DFT results

crystal; symmetry; case; theory; remark; result
orthorhombic ZrZnPbAl; Pmmm, #47; -; GAM; -; density of states within about 0.2 eV of the Fermi level 0.456 states/eV per atom
SrNi2Ga2; P4/nmm; -; OFR2; -; density of states within about 0.2 eV of the Fermi level 0.702 states/eV per atom
InBi; P4/nmm; -; WC; doubtful: the k-mesh, or the interpolation on it, may be too coarse; "density of states within about 0.2 eV of the Fermi level 0.266 states/eV per atom; mean Fermi velocity 6.008 10⁵ m/s"
rhombohedral MoTe₂F; R-3m, #166; in the CrTe₂F lattice; WC; -; "density of states within about 0.2 eV of the Fermi level 0.774 states/eV per atom; mean Fermi velocity 3.291 10⁵ m/s; spin polarisation near the Fermi level -3.55 %; largest spin moment on one atom 1.020 μB"
LaBiS; P4/nmm; -2.4% biaxial strain in the (001) plane, other dimensions held; vdW-DF-cx; doubtful: the k-mesh, or the interpolation on it, may be too coarse; density of states within about 0.2 eV of the Fermi level 0.107 states/eV per atom
hexagonal AgZn₅; P-62m, #189; -; SOGGA; -; "density of states within about 0.2 eV of the Fermi level 0.150 states/eV per atom; shear modulus (Hill average) 56.76 GPa; Young's modulus (Hill average) 145.3 GPa; elastic constant C11 177.1 GPa; elastic constant C13 81.99 GPa; elastic constant C33 183.9 GPa"
tetragonal ZnMnGe; P4/nmm, #129; -; LDA; not the ground state; "density of states within about 0.2 eV of the Fermi level 0.573 states/eV per atom; spin polarisation near the Fermi level -0.87 %; largest spin moment on one atom 1.780 μB"
tetragonal Cr₈Al; I4/mmm, #139; ε_[001] = +0.5%, uniaxial; GGA-PBEsol; -; "density of states within about 0.2 eV of the Fermi level 0.738 states/eV per atom; energy relative to the unstrained cell 0.371 meV/atom; uniaxial stress, positive in tension 2.054 GPa"
trigonal ScHf₃C₂S₂; P3m1, #156; -; GGA-PBEsol; -; density of states within about 0.2 eV of the Fermi level 0.323 states/eV per atom
orthorhombic Ag₅Ge; Amm2, #38; in the Ag₅Si lattice; vdW-DF; -; density of states within about 0.2 eV of the Fermi level 0.306 states/eV per atom
hexagonal VRh₃; P6₃/mmc, #194; in the VCu₃ lattice; mBEEF; -; density of states within about 0.2 eV of the Fermi level 0.480 states/eV per atom
trigonal CoPtRu₂Si₅; P3m1, #156; in the CoPtNi₂Si₅ lattice; GGA-PBEsol; -; density of states within about 0.2 eV of the Fermi level 0.554 states/eV per atom